{"formula": "tetragonal barium tetrafluorostannate", "xc": "r²SCAN+rVV10", "maximum phonon frequency [cm^-1]": 460, "ω_LO,max at Γ [cm^-1]": 460, "average phonon frequency [cm^-1]": 196, "first-moment Debye temperature [K]": 375, "maximum phonon gap width Δω_max [cm^-1]": 9, "ZPE [meV atom⁻¹]": 36.4}
{"formula": "Li4As2O7", "sg": "P-1", "case": "at 600 K", "xc": "r²SCAN", "third-order force as a percentage of the second-order force for classical thermal displacements": 24, "% of heat-carrying phonon scattering from 4ph processes": 24, "wave-like tunneling share of κ_L in percent": 23}
{"formula": "monoclinic Al4SiO8", "sg": "C2/m", "case": "at 600 kelvin", "xc": "r²SCAN", "lattice thermal conductivity along the a axis within a single 100 nm grain [W/m-K]": 5.7, "κ_L along b in a single 100 nm grain [W/m-K]": 15, "lattice thermal conductivity along the c axis within a single 100 nm grain [W/m-K]": 7.2}
{"formula": "hexagonal Na6CoS4", "sg": "P6_3mc", "xc": "r²SCAN", "average phonon frequency of the Na atoms [cm^-1]": 161, "average phonon frequency of the Co atoms [cm^-1]": 173, "average phonon frequency of the S atoms [cm^-1]": 199}